Relaxed structures from a DFT study of a Ga vacancy near the interface of HfO2 on GaN(0001)

They can include metastable forms and reference structures, such as a clean host or a free molecule. Learned potentials proposed many of the starting structures, and made any amorphous part.

A periodic cell (Ga149H8Hf72N150O146, charge +3), relaxed in HSE06:
525
Lattice="11.037 11.47 0 -11.92 11.47 0 0.3635 -0.1144 23.3649" pbc="T T T"
N -1.138 7.907 0.048
N 1.059 10.351 0.035
N -2.46 2.758 0.115
N 4.937 6.446 0.138
N -10.478 10.32 0.073
N -5.177 11.915 0.086
N 6.311 11.968 0.063
N -2.944 14.097 0.094
N -6.11 14.9 0.103
N 5.35 14.933 0.103
N 2.135 15.481 0.122
N -0.922 16.214 0.142
N 1.392 18.528 0.146
N -1.657 19.386 0.064
N 0.647 1.766 0.161
N -6.577 6.43 0.159
N 2.046 7.163 0.157
N -4.442 8.662 0.203
N 7.036 8.684 0.196
N -7.302 9.374 0.205
N 4.225 9.429 0.199
N 0.139 13.084 0.216
N 2.679 4.011 0.262
N -3.363 5.697 0.288
N -2.116 10.954 0.325
N 9.367 11.021 0.29
N -8.238 12.5 0.327
N -3.884 17.135 0.261
N 3.265 12.512 0.382
Ga 1.393 5.419 0.455
Ga -2.606 9.104 0.682
Ga -8.668 10.64 0.73
Ga 2.861 10.656 0.746
Ga 0.109 19.946 0.683
Ga -3.069 20.612 0.704
Ga -3.921 3.865 0.815
Ga 4.447 4.644 0.751
Ga -5.617 10.106 0.83
Ga -3.412 12.347 0.79
Ga 8.075 12.412 0.76
Ga -1.17 14.413 0.836
Ga -4.342 15.296 0.782
Ga 3.932 16.087 0.753
Ga 0.825 16.76 0.816
Ga -2.066 17.615 0.806
Ga -0.698 3.006 0.91
Ga -1.573 6.244 0.929
Ga -4.818 6.895 0.95
Ga 5.888 10.133 0.851
Ga -11.777 11.502 0.932
Ga -6.503 13.146 0.853
Ga 4.986 13.168 0.875
Ga 1.822 13.703 0.911
Ga 3.103 19.11 0.905
Ga 3.664 7.706 0.992
Ga -0.305 11.397 0.979
Ga -9.603 13.738 0.965
Ga -5.241 18.375 0.959
N -0.21 4.906 1.21
N -2.597 9.192 2.714
N -8.743 10.696 2.727
N 2.761 10.703 2.75
N 8.025 12.256 2.724
N 3.998 16.077 2.74
N 0.078 19.899 2.684
N -3.016 20.649 2.701
N -3.91 3.845 2.777
N 4.503 4.628 2.755
N -7.914 7.658 2.821
N 3.699 7.701 2.844
N -5.66 10.02 2.783
N 5.856 10.024 2.797
N -11.828 11.458 2.834
N -3.431 12.261 2.755
N 4.962 13.048 2.803
N -6.529 13.051 2.794
N 1.84 13.752 2.845
N -1.227 14.5 2.797
N -4.302 15.317 2.755
N 0.923 16.815 2.768
N -2.118 17.603 2.763
N -0.851 2.914 2.867
N -1.844 6.212 2.867
N -4.848 6.903 2.852
N 0.755 8.258 2.943
N -0.353 11.414 2.88
N -9.638 13.743 2.883
N -5.21 18.353 2.858
N 1.351 7.325 3.077
Ga -0.609 4.774 3.259
Ga -4.396 8.714 3.411
Ga 7.151 8.701 3.406
Ga -7.428 9.445 3.398
Ga 4.095 9.43 3.44
Ga -10.497 10.168 3.402
Ga 9.326 10.949 3.385
Ga -2.161 10.958 3.436
Ga -5.194 11.778 3.426
Ga 6.287 11.766 3.435
Ga -8.269 12.424 3.427
Ga 3.211 12.503 3.416
Ga -2.995 14.036 3.423
Ga -6.041 14.83 3.413
Ga 5.343 14.834 3.415
Ga 2.253 15.56 3.42
Ga -0.828 16.308 3.418
Ga -3.869 17.099 3.437
Ga 4.418 17.841 3.437
Ga 1.344 18.608 3.398
Ga -1.689 19.399 3.369
Ga 0.506 1.745 3.517
Ga -3.57 5.606 3.487
Ga 4.902 6.422 3.474
Ga 0.074 13.268 3.473
Ga 8.411 13.986 3.456
Ga 3.009 3.861 3.558
Ga -1.596 7.888 3.605
Ga 1.093 10.412 3.557
N -0.357 4.846 5.246
N -7.426 9.427 5.35
N 9.338 10.954 5.344
N -1.697 19.379 5.34
N 0.516 1.772 5.431
N -2.583 2.549 5.399
N 2.733 4.076 5.393
N -3.472 5.613 5.416
N -6.565 6.378 5.377
N 4.938 6.383 5.41
N -1.268 7.929 5.44
N -4.336 8.674 5.364
N 7.148 8.676 5.365
N 4.067 9.441 5.391
N -10.518 10.182 5.358
N 0.967 10.19 5.421
N -2.144 10.949 5.379
N -5.206 11.731 5.365
N 6.276 11.735 5.375
N -8.3 12.476 5.364
N 3.17 12.477 5.362
N 0.063 13.244 5.405
N -3.009 14.018 5.379
N -6.099 14.802 5.36
N 5.364 14.801 5.36
N 2.266 15.553 5.371
N -0.822 16.307 5.376
N -3.891 17.085 5.386
N 1.373 18.602 5.357
N 1.825 7.14 5.518
Ga 2.284 2.265 6.022
Ga -0.804 3.073 6.004
Ga 4.521 4.622 6.036
Ga 1.387 5.395 5.983
Ga -1.678 6.093 6.02
Ga -4.806 6.899 6.029
Ga 6.699 6.902 6.022
Ga 3.568 7.646 5.998
Ga 8.902 9.174 6.014
Ga -5.671 9.945 6
Ga 5.827 9.94 6.016
Ga -8.754 10.686 5.996
Ga 2.766 10.695 6.045
Ga 11.097 11.443 6.005
Ga -0.388 11.467 6.04
Ga -3.452 12.239 6.024
Ga 8.032 12.219 6.027
Ga -6.53 13.004 5.981
Ga 4.944 12.997 5.981
Ga 1.844 13.756 5.992
Ga -1.251 14.536 6.042
Ga -4.325 15.304 6.011
Ga 7.127 15.287 6.022
Ga 4.034 16.064 5.998
Ga 0.937 16.823 6.01
Ga -2.13 17.601 6.013
Ga 3.138 19.119 5.995
Ga 0.054 19.872 6.006
Ga 0.545 8.379 6.063
Ga -2.607 9.203 6.088
N 2.291 2.275 7.944
N -5.674 9.922 7.942
N -8.759 10.684 7.935
N 11.097 11.461 7.949
N -6.526 12.978 7.912
N 4.946 12.974 7.915
N 1.841 13.748 7.93
N 4.049 16.053 7.934
N -0.803 3.065 7.981
N 4.498 4.585 7.959
N 1.378 5.319 7.976
N -1.69 6.105 7.97
N -4.801 6.891 7.975
N 6.69 6.889 7.982
N 3.604 7.644 7.994
N 0.477 8.41 8.016
N -2.593 9.174 8.014
N 8.897 9.169 7.974
N 5.816 9.925 7.964
N 2.724 10.69 7.974
N -0.381 11.469 7.973
N -3.445 12.207 7.97
N 8.032 12.202 7.972
N -1.245 14.528 8.01
N -4.328 15.283 7.957
N 7.145 15.278 7.959
N 0.939 16.814 7.971
N -2.14 17.586 7.973
N 3.138 19.107 7.95
N 0.045 19.864 7.961
Ga -8.289 12.473 8.534
Ga -6.105 14.757 8.546
Ga 5.365 14.753 8.534
Ga 2.287 15.529 8.538
Ga 0.531 1.761 8.586
Ga 2.732 4.062 8.556
Ga -0.37 4.85 8.648
Ga -3.472 5.604 8.579
Ga 4.918 6.378 8.615
Ga 1.831 7.125 8.578
Ga -4.36 8.673 8.649
Ga 7.134 8.673 8.648
Ga -7.434 9.415 8.583
Ga 4.06 9.415 8.615
Ga 0.945 10.196 8.591
Ga 9.355 10.934 8.64
Ga -5.222 11.695 8.579
Ga 6.255 11.696 8.593
Ga 3.183 12.486 8.55
Ga 0.096 13.238 8.608
Ga -3.024 13.989 8.59
Ga 8.46 13.983 8.574
Ga -0.827 16.331 8.636
Ga -3.911 17.081 8.593
Ga 4.462 17.836 8.59
Ga 1.376 18.602 8.593
Ga -1.724 19.365 8.639
Ga 0.5 21.657 8.553
Ga -1.279 7.891 8.659
Ga -2.122 10.945 8.662
N 2.769 4.034 10.491
N -3.5 5.587 10.521
N -7.449 9.41 10.534
N 0.936 10.201 10.518
N -5.213 11.666 10.516
N 6.259 11.675 10.536
N -8.267 12.469 10.451
N 3.201 12.487 10.469
N 8.456 13.952 10.545
N -6.105 14.726 10.468
N 5.374 14.728 10.452
N 2.319 15.509 10.471
N -3.942 17.061 10.541
N 4.434 17.828 10.549
N 0.493 21.66 10.482
N 0.566 1.761 10.562
N 4.885 6.355 10.583
N 1.8 7.115 10.586
N -1.294 7.881 10.613
N -4.365 8.675 10.592
N 7.116 8.676 10.606
N 4.035 9.423 10.572
N -2.098 10.937 10.614
N 9.377 10.934 10.6
N 0.122 13.239 10.58
N -3.029 13.958 10.561
N -0.823 16.332 10.644
N 1.352 18.587 10.572
N -1.736 19.354 10.597
N -0.372 4.854 10.654
Ga 7.111 15.252 11.034
Ga 2.377 2.259 11.105
Ga -0.804 3.027 11.062
Ga 4.527 4.53 11.132
Ga 1.474 5.282 11.132
Ga -4.813 6.888 11.131
Ga 0.474 8.443 11.118
Ga -8.774 10.708 11.051
Ga 2.71 10.723 11.082
Ga -6.514 12.957 11.139
Ga 1.927 13.745 11.124
Ga -1.248 14.506 11.07
Ga -4.374 15.262 11.056
Ga 4.082 16 11.094
Ga 1.019 16.75 11.107
Ga 0.024 19.913 11.104
Ga 6.668 6.892 11.169
Ga 3.564 7.656 11.189
Ga -5.711 9.936 11.248
Ga 11.138 11.438 11.23
Ga -3.478 12.14 11.158
Ga 8.001 12.138 11.16
Ga 4.957 12.968 11.156
Ga 3.115 19.122 11.172
Ga -1.778 6.117 11.284
Ga -2.602 9.158 11.346
Ga 8.88 9.16 11.345
Ga 5.775 9.943 11.281
Ga -0.34 11.45 11.258
Ga -2.222 17.597 11.296
O -8.993 10.994 12.835
O -0.889 2.765 12.91
H -2.644 9.258 12.903
H 8.864 9.257 12.902
O 2.482 11.037 12.862
O -6.509 12.705 12.939
O -1.331 14.27 12.923
O -4.426 15.146 12.925
O 7.063 15.12 12.903
O 4.344 15.675 12.918
O 1.586 16.715 12.925
O 2.078 5.263 12.951
O -2.249 6.222 13.046
O -5.09 6.866 12.97
O 6.391 6.855 13.017
O 0.638 8.614 12.999
O 4.922 12.746 12.956
O -9.401 13.791 12.996
O 2.046 13.873 13.023
O -7.123 15.685 12.964
O 0.178 20.068 12.981
O 3.39 7.851 13.086
O -5.845 9.908 13.106
O 5.654 9.919 13.146
O -11.587 11.504 13.11
O -0.123 11.541 13.133
O -3.612 12.073 13.08
O 7.857 12.059 13.092
O -2.674 17.718 13.07
O 2.924 19.31 13.058
Hf 0.688 1.886 13.923
Hf 1.537 7.032 13.896
Hf -3.114 13.933 13.873
Hf 8.366 13.919 13.883
Hf 1.062 18.477 13.875
Hf -5.066 5.067 14.049
Hf 0.239 13.385 13.973
Hf -7.976 12.242 14.095
Hf 3.479 12.281 14.148
Hf -5.495 16.545 14.122
Hf -6.371 7.99 14.153
Hf 5.118 8.008 14.204
Hf 3.343 4.33 14.346
Hf -10.256 10.156 14.307
Hf 1.219 10.193 14.326
Hf 2.871 15.778 14.292
Hf -4.617 11.031 14.557
Hf 6.881 11.047 14.608
O 4.236 17.47 14.589
O -0.055 5.97 14.658
O 4.695 6.018 14.658
O -0.513 17.433 14.682
O -2.508 4.071 15.028
Hf -2.074 6.169 14.973
O -4.7 8.973 14.953
O 6.799 8.979 14.995
O -2.992 15.558 15.04
Hf -2.523 17.654 15.004
O 1.469 3.386 15.093
O -8.394 10.411 15.11
O 3.085 10.434 15.147
O 1.437 12.274 15.148
O -10.043 12.263 15.16
O 1.015 14.85 15.213
O -0.995 1.797 15.346
O -1.493 13.288 15.345
O 2.401 5.89 15.439
O -7.892 13.926 15.396
O 3.525 13.985 15.427
O 1.944 17.328 15.402
O -4.072 6.276 15.544
O 1.433 8.273 15.491
O -6.338 11.788 15.515
O 5.137 11.842 15.528
O -4.203 13.184 15.502
O 7.335 13.177 15.538
O 0.995 19.719 15.458
O -4.516 17.73 15.606
O 5.574 15.527 15.741
O -0.161 10.158 15.791
O -5.986 15.554 15.846
O -0.568 21.629 15.805
O -2.975 10.694 15.854
O 8.551 10.703 15.885
O -7.212 8.319 16.09
O 4.226 8.345 16.132
O -1.815 7.912 16.221
O -2.245 19.405 16.218
Hf 0.67 4.876 16.26
Hf 0.215 16.399 16.322
Hf -3.682 8.805 16.629
Hf 7.822 8.831 16.673
Hf -1.252 11.623 16.653
Hf 10.263 11.637 16.66
Hf -5.871 13.636 16.659
Hf 5.538 13.665 16.682
O -1.565 5.261 16.806
Hf -7.293 10.313 16.801
Hf 4.183 10.372 16.831
O -1.971 16.728 16.842
Hf -2.183 3.08 16.884
Hf -9.373 13.529 16.861
Hf -2.586 14.594 16.874
Hf 2.925 7.084 17.038
Hf 2.054 13.65 16.975
Hf 2.499 18.549 16.968
Hf -0.014 8.545 17.132
O -5.264 10.109 17.139
O 6.21 10.14 17.135
O 2.416 4.135 17.235
Hf -0.454 20.035 17.154
O 4.146 17.245 17.273
Hf -4.871 5.417 17.359
O 4.504 5.849 17.447
O 0.745 6.509 17.426
O 1.911 15.771 17.389
O 0.365 12.681 17.529
Hf -5.34 16.899 17.461
O 0.294 18.057 17.47
O -0.201 3.636 17.609
O -8.394 11.851 17.644
O -4.408 14.893 17.572
O 7.04 14.898 17.582
O -0.608 15.086 17.638
O 0.883 1.276 17.66
O 3.063 11.948 17.661
O 1.627 20.338 17.838
O -4.678 7.46 17.854
O 6.864 7.473 17.912
O 1.98 8.797 17.948
O -2.142 12.898 18.014
O 9.351 12.871 18.012
O 3.951 14.277 18.054
O -0.886 10.157 18.16
O -7.733 14.099 18.239
O -1.291 21.661 18.183
O 5.589 12.349 18.346
O -5.797 12.375 18.334
O -3.31 9.479 18.649
Hf -1.165 5.56 18.75
O 8.172 9.563 18.657
Hf 3.655 4.53 18.831
O -3.103 5.817 18.796
O 4.361 9.756 18.818
Hf 3.328 16.159 18.786
O -3.58 17.213 18.832
O -7.08 9.899 18.853
Hf -1.612 17.043 18.851
O 2.633 18.177 19.047
O -0.835 7.555 19.09
Hf -5.087 10.533 19.136
O -1.505 19.066 19.091
Hf 0.026 2.348 19.218
Hf 6.322 10.524 19.15
Hf -0.414 13.713 19.173
O -6.177 16.148 19.228
O 5.382 16.301 19.233
O 2.821 6.55 19.266
O 1.736 14.114 19.359
O -1.597 3.648 19.533
O 1.787 3.462 19.606
Hf -7.577 12.4 19.584
Hf 3.772 12.622 19.576
Hf -3.754 7.543 19.689
Hf -8.6 8.847 19.674
O -1.864 15.158 19.677
Hf -4.051 19.036 19.72
Hf 2.791 8.987 19.764
Hf -1.85 10.414 19.914
Hf 9.618 10.5 19.91
O -0.104 0.621 20.326
O 2.245 10.783 20.267
O -0.592 12.011 20.281
O -5.121 8.886 20.429
O 6.43 8.902 20.437
O -9.076 10.656 20.353
O -3.553 11.569 20.388
O 7.838 11.613 20.395
O -6.157 11.442 20.746
O 5.154 11.474 20.703
O 4.954 13.946 20.709
O 0.922 16.552 20.741
O -6.391 13.863 20.76
O 0.907 19.348 20.827
O -2.48 8.614 20.895
O 3.806 4.62 20.994
O 3.443 16.173 20.963
O -2.883 20.221 20.958
O -1.402 5.78 21.056
O -7.49 7.871 21.137
O 1.349 7.961 21.139
O 4.002 8.023 21.142
O -9.106 12.979 21.07
Hf -5.773 15.774 21.128
Hf 5.581 15.848 21.142
O -1.875 17.356 21.066
O -5.097 17.895 21.141
O -0.745 21.327 21.138
O -4.655 6.413 21.204
Hf -0.704 7.732 21.167
O -0.379 9.825 21.243
O 7.34 14.737 21.207
Hf -1.101 19.291 21.247
Hf 2.805 6.405 21.347
O -0.245 14.273 21.294
O -3.993 14.826 21.263
O -0.018 2.957 21.366
Hf 6.52 12.725 21.437
O 2.455 12.916 21.402
Hf -1.776 3.841 21.521
Hf -10.466 11.353 21.522
Hf -4.802 12.751 21.471
Hf 1.684 14.8 21.462
Hf 2.159 17.898 21.452
Hf 1.987 3.297 21.624
Hf 0.929 11.49 21.577
Hf -1.919 15.378 21.689
O 1.277 5.227 21.891
Hf -5.736 8.024 22.102
Hf 5.792 8.044 22.099
H 9.808 10.904 22.643
H -3.649 17.243 22.636
H -3.12 5.841 22.671
H -1.651 10.847 22.68
H -7.917 12.508 22.68
H 3.54 12.491 22.731
Ga 1.108 8.386 23.261
